PET-OMAD-S (machine-learned potential) run on Zr2Si4C3Ge3 (P3m1) finished: atomic volume = 17.4 A^3/atom